Computed values

Crystal; Case; Method; Remark; Back-bond strength as mean ICOHP before modification, Si–Si bonds that stay intact at surface Si bonding to 1 added H [eV]; Mean ICOHP of the intact Si–Si back bonds after modification, for surface Si bonded to 1 added H [eV]
H-covered Si(111) at 7.8 H atoms/nm², starting from the clean (2×2) reconstruction with adatoms and rest atoms; surface area of 1.53 nm² per cell; r²SCAN+rVV10; "a rebuilt layer, which a real surface needn't reach; from a provisional projection"; -5.07; -5.57